DFT results

With optB88-vdW//r²SCAN+rVV10, we obtain for the reaction aniline → NHPh* + H* (by N-H scission) on Ir (111), bare (1.02 nm² supercell) (remark: not checked against measurements) a ΔEr for forming the adsorbed products from the non-interacting reactants of -1.57 eV.
With r²SCAN+rVV10, we obtain for the reaction triazole → C2H2N3* + H* (by N-H scission; triazole = 1,2,4-triazole) on Cu (111), bare (0.88 nm² supercell) (remark: not checked against measurements) a ΔEr for forming the adsorbed products from the non-interacting reactants of -1.24 eV.
With rev-vdW-DF2//r²SCAN+rVV10, we obtain for the reaction CoCp(CO)2 → CoCp(CO)2* (between the inhibitors; CoCp(CO)2 = dicarbonyl(cyclopentadienyl)cobalt) at a full inhibitor layer of bis(dimethylamino)dimethylsilane (bound by SiMe2(NMe2)2 → SiC6H17N2* + ½ H2; 1.9 per nm²) on Ru (0001), bare (1.57 nm² supercell) (remark: not checked against measurements; the inhibitors move aside, over an unknown barrier) a ΔEr for forming the adsorbed products from the non-interacting reactants of -1.50 eV.
Calculations on the surface reaction BHBr₂_ads → BHBr_ads + Br_ads on single-crystal Mo(321) with RPBE//rev-vdW-DF2 (remark: not checked against measurements) yield a reaction energy at infinite separation of the adsorbed species of -1.05 eV.
With optB88-vdW//r²SCAN+rVV10, we obtain for the reaction O-H* + Hf(NMe2)4 → O-Hf(NMe2)3* + HNMe2 (Hf(NMe2)4 = tetrakis(dimethylamido)hafnium) at a full inhibitor layer of pivalic acid (bound by tBuCOOH + OH* → C5H9O2* + H2O; 2.8 per nm²), less one molecule per cell, on amorphous SiO₂ with 4.1 OH/nm² (1.45 nm² supercell) (remark: not checked against measurements; one patch of a glass that a learned potential made; the slab has a lower form) a ΔEr for forming the adsorbed products from the non-interacting reactants of -2.29 eV and a reaction energy including product desorption, relative to the separated reactants of -1.52 eV.
With rev-vdW-DF2, we obtain for dissociation of adsorbed SiBrI₃ into SiI₃* and Br* on Si-terminated t-MoSi₂(112) (tetragonal) (remark: not checked against measurements) a reaction energy at infinite separation of the adsorbed species of -1.57 eV.
With rev-vdW-DF2//r²SCAN+rVV10, we obtain for the reaction F* + H2 → H* + HF on TiN(111), with a full layer of F in the places of the next N (0.93 nm² cell) (remark: not checked against measurements; the gaseous product is hardly bound there) a ΔEr for forming the adsorbed products from the non-interacting reactants of 1.79 eV.
With HSE06-D3(BJ)//r²SCAN+rVV10, we obtain for the reaction GaMe3 → GaMe2* + Me* (GaMe3 = trimethylgallium) on amorphous Al₂O₃ with 7.2 OH/nm² (1.11 nm² supercell) (remark: not checked against measurements; one patch of a glass that a learned potential made; other bonds change too; the slab has a lower form) a ΔEr for forming the adsorbed products from the non-interacting reactants of -0.67 eV.